DFT results

Within r²SCAN+rVV10, C16H15IN2 (space group P-1) is found to have a m*_DOS (electrons) of 5.0 m0, a N_C (300 K) of 2.8e+20 per cm³, an energy offset of the second conduction band from the first of 0.14 eV, a hole eff. mass of 10 m0, a hole density-of-states effective mass of 10 m0 and a N_v at 300 K of 7.9e+20 per cm³.

LaCuSnS3 (space group P2_1/m) was studied in DFT (r2SCAN), where its m*_DOS (electrons) equals 1.6 m0, its N_C (300 K) equals 5e+19 per cm³, its energy offset of the second conduction band from the first equals 0.18 eV, its hole eff. mass equals 4.5 m0, its hole density-of-states effective mass equals 4.3 m0 and its N_v at 300 K equals 2.2e+20 per cm³.

Na3NbBr7 (space group Cm) was studied in r²SCAN+rVV10, where its m*_DOS (electrons) equals 5.4 m0, its N_C (300 K) equals 3.1e+20 per cm³, its separation between the lowest conduction band and the next one of the same spin equals 0.04 eV, its hole eff. mass equals 5.8 m0, its hole density-of-states effective mass equals 4.5 m0 and its N_v at 300 K equals 2.4e+20 per cm³.

Within DFT (r2SCAN), Ge(SeO3)2 (space group Pa-3) is found to have a m*_DOS (electrons) of 0.44 m0, a N_C (300 K) of 7.2e+18 per cm³, an energy offset of the second conduction band from the first of 1.14 eV, a hole eff. mass of 11 m0, a hole density-of-states effective mass of 25 m0 and a N_v at 300 K of 3.2e+21 per cm³.